Simulation summary

diffusion of the pair of substitutional As and a vacancy on Si sites along the Σ19 (331)[1-10] symmetric tilt grain boundary in diamond-cubic Si, in the 0 charge state | DFT-PBEsol (remark: not checked against measurements) | migration barrier (along [1-10]) 1.42 eV | migration barrier (along [11-6]) 1.81 eV | migration barrier in the easiest direction minus the bulk's 0.45 eV | migration barrier in the easiest direction minus the bulk's, plus the segregation energy -0.48 eV
zincblende cadmium telluride (space group F4̄3m, no. 216), Ag_{Cd}-Vac_{Te} associate, charge +1, atom: Cd with 3 Te at 2.76 to 2.77 Å, 3.5 Å from the defect | DFT (r2SCAN) | Bader charge of Cd (ground state) 0.57 e | change in the Bader charge of Cd (from the perfect crystal) -0.03 e
diamond-cubic germanium (space group Fd3̄m, no. 227), B_{Ge}-Sb_{Ge} associate, at the measured lattice, charge 0, C3v symmetry, local vibrational mode: the 2nd highest of 2, mainly a stretch of Sb-B | DFT (r2SCAN) | isotope shift of the harmonic wavenumber (¹⁰B in place of ¹¹B at the defect's B) 22.8 cm-1
palladium cluster (n = 6) on a bare ZrN(100) substrate, most stable structure located, not reacted with the substrate | RPBE (remark: the same calculation in r2SCAN+rVV10 missed its lab check; the program warned about an electronic state) | binding energy per atom against isolated adatoms (positive if bound) 0.44 eV | energy to detach one atom as an isolated adatom 0.33 eV | binding energy per atom against free atoms (positive if bound) 2.80 eV | energy to split into adsorbed clusters of 4 and 2 atoms 0.53 eV | energy to split into adsorbed clusters of 3 and 3 atoms 0.75 eV
the reaction Al(CH3)Cl* → Al(CH3)* + Cl* on Al-terminated NiAl(100) | rev-vdW-DF2 | Al-Cl distance in the transition state (breaking bond) 2.99 Å | magnitude of the transition state's imaginary frequency (rigid slab) 92 cm-1 | zero-point correction to the forward barrier -0.01 eV
SiHCl2 adsorbed on Ni/Si-terminated NiSi(111) precovered with 7.8 Ni per nm², 1.16 nm² cell | r2SCAN+rVV10//rev-vdW-DF2 (remark: the same calculation in rev-vdW-DF2 missed its lab check on clean surfaces; an adsorbed state may be short-lived) | formation energy (against HCl(g), SiH4(g) and H2(g)) -3.79 eV | change in adsorption energy from the clean surface (positive if weaker) -0.98 eV
TaN(001)–amorphous Al₂O₃–TaN(001) junction with O added at an areal density of 4.8 nm⁻², N atom (bonded to 5 Ta at 2.10 to 2.20 Å; 3.0 Å from the defect's centre; in the electrode's outer plane) at C on O's site (2.1 Å into the amorphous Al2O3 from the electrode's outer plane) in a stack | DFT (r2SCAN) (remark: one small model of the interface; the stack has a lower, rebuilt form) | Bader charge of N (ground state) -1.75 e
substrate-free GeO₂ film (tetragonal rutile, P42/mnm) with (110) orientation and 4 layers of cations, p(2×1), 1 × (3 O → 2 N) per face per 36 Å² cell | r2SCAN on r2SCAN+rVV10 geometries (remark: not checked against measurements) | surface energy (mean of both faces, relative to the crystal and free NH3 and H2O at 0 K) 2.65 J/m2 | energy relative to the bulk rutile (P42/mnm) phase and free NH3 and H2O at 0 K 739.7 meV per cation | energy change from the bare film (per 3 O replaced by 2 N, taking up NH3 and giving off H2O, negative if favorable) 3.332 eV | magnitude of the difference between its faces' vacuum levels 0.01 eV
ZnO (space group P63mc) with 2.08% Ge occupancy of the Zn sites (8.8×10²⁰ Ge atoms per cm³), periodic dopant array, charge state q = 0, cell fixed to the undoped r2SCAN lattice, local symmetry 3m, no SOC | DFT (r2SCAN) (remark: not checked against measurements) | number of free electrons per dopant 2
Si on C's site near the interface of SiO2 on 4H-SiC(11-20), 0.5 Å into the 4H-SiC from interface 1, at a site bonded to 4 Si | TASK (remark: one site in one model; includes a wider rearrangement of the stack; involves a charge that breaks a bond of the interface's own; the same calculation in HSE06 missed its lab check) | transition level above valence band of 4H-SiC (0/-2) 2.30 eV
amorphous InGaZnO_x (In/Ga/Zn molar ratio 1/2/1), O atom (bonded to 1 In, 1 Ga and 1 Zn; 3.10 Å from the defect) at an O vacancy (charge +2; the missing O was bonded to 1 In, 1 Ga and 1 Zn; nearest metals In at 2.1 Å, Zn at 2.3 Å, Ga at 2.6 Å, Ga at 3.7 Å and Ga at 3.9 Å) | DFT (r2SCAN) (remark: not checked against measurements; a learned potential made the glass; without the cell's charged background, about 0.2 eV higher per unit of positive charge; with the core hole its sign may differ) | initial-state O 1s binding-energy shift (relative to its element's mean in the defect-free film) -0.11 eV | initial-state O 1s binding-energy shift (relative to the same atom without the defect) 0.51 eV
aqueous SiF3-CH2Si(OH)3, before any attack on the bond shown by the dash | B3LYP-D4/C-PCM | Si-C distance (bond to the leaving group) 1.814 Å
SiH3SiH2 adsorbed on Si-terminated NiSi2(111) precovered with 5.2 CH2CHCH2 per nm², 1.15 nm² cell | rev-vdW-DF2 (remark: the surface itself rearranges; the layer rearranges into a higher form than its reference, and a lower one may exist; the layer has a lower arrangement that the search missed; the search may have missed a lower arrangement of the layer) | net Bader charge on the adsorbate -0.19 e | work function change on adsorption 0.08 eV | highest harmonic wavenumber of the adsorbate 2191 cm-1
amorphous In-Ga mixed oxide with a molar In-to-Ga ratio of 2:1, O atom (bonded to 2 In and 2 Ga; 2.78 Å from the defect) at interstitial H (charge +1; as a hydroxyl; nearest metals In at 2.5 Å, Ga at 2.6 Å, In at 2.6 Å, Ga at 2.8 Å and In at 2.8 Å) | DFT (r2SCAN) (remark: not checked against measurements; a learned potential made the glass; without the cell's charged background, about 0.2 eV higher per unit of positive charge; with the core hole its sign may differ) | initial-state O 1s binding-energy shift (relative to its element's mean in the defect-free film) 0.40 eV | initial-state O 1s binding-energy shift (relative to the same atom without the defect) -0.01 eV
titanium monosilicide (TiSi) (space group Pnma, no. 62), Ge_{Ti} defect, Δμi ≤ 0 and vacancy E_f ≥ 0 as the only bounds on the rich limits, no limits from other compounds | RPBE on r2SCAN geometries (remark: not checked against measurements) | solution energy (Ti-rich, Ge from bulk Ge) 3.95 eV | solution energy (Si-rich, Ge from bulk Ge) 2.47 eV
atomic hydrogen incorporated interstitially just below the Si-terminated (101̄2) facet of TaSi₂, 9.8 H/nm² adlayer (10 per cell), weakest-bound atom placed in its most stable position at most 2.15 Å beneath the surface, all others adsorbed | rev-vdW-DF2 (remark: metastable, as a structure with another adatom moved lies lower) | largest displacement of a host atom (in the cell, from all its H atoms together) 0.28 Å | strain energy of the host lattice (in the cell, from all its H atoms together) 1.21 eV